Simulation summary

Q: What does ωB97M-V//ωB97X-D3(BJ) give for gaseous PbI2 (name: lead diiodide)?
A: The proportion of Pb 6p character in the extra electron's orbital in the optimised anion structure is 85 %, the proportion of I 5p character in the extra electron's orbital in the optimised anion structure is 12 % and the RMS orbital radius of the additional electron in the relaxed negative ion is 2.2 Å.